Computed values

At the PBEsol level, tetragonal Ti3NbO8 (P-4m2, tetragonal) shows a DOS within ~0.4 eV of EF of 0.394 states/eV per atom, a spin polarization around the Fermi energy of 45.66 % and a highest spin magnetic moment among all atomic sites of 0.245 Bohr magnetons.
At the LAK level, Mo2Si5C7 (R3m) (+2% biaxial strain in the (0001) plane) shows a DOS within ~0.4 eV of EF of 0.245 states/eV per atom.
According to PBEsol, orthorhombic ordered In0.5Ga0.5Sb (C222, orthorhombic) (+3% shear strain between [010] and [100]) has a DOS within ~0.4 eV of EF of 0.410 states/eV per atom, an E(ε) − E(0) of 1.502 meV atom⁻¹ and a shear component of the stress tensor of 0.645 GPa.
According to BLYP, monoclinic CuFeOS (Pm, monoclinic) has a DOS within ~0.4 eV of EF of 0.493 states/eV per atom and a highest spin magnetic moment among all atomic sites of 3.333 Bohr magnetons.
According to r2SCAN, trigonal RuCu9Al2 (P-3m1, trigonal) (at 7.5 GPa) has a DOS within ~0.4 eV of EF of 0.439 states/eV per atom.
At the r2SCAN level, Hf8C3N3 (C2/m) shows a DOS within ~0.4 eV of EF of 0.424 states/eV per atom.
According to WC, Pd2Se3S (P21) (remark: doubtful) has a DOS within ~0.4 eV of EF of 0.231 states/eV per atom.
According to PBEsol, TaVCN (P31m) has a DOS within ~0.4 eV of EF of 0.608 states/eV per atom.
At the r2SCAN level, TaSi5C5Sn (P3) (+3% uniaxial strain along [11-20]) shows a DOS within ~0.4 eV of EF of 0.219 states/eV per atom.
According to LDA, orthorhombic ordered W0.5Mo0.5PI (Pmc2_1, orthorhombic) (at 2 GPa) has a DOS within ~0.4 eV of EF of 0.591 states/eV per atom.
According to r2SCAN, tetragonal Rh2Ni3Al10 (P4/mmm, tetragonal) (+3% biaxial strain in the (001) plane) has a DOS within ~0.4 eV of EF of 0.366 states/eV per atom.
At the revTPSS level, Sn3C2Ge (P3m1) shows a DOS within ~0.4 eV of EF of 0.194 states/eV per atom.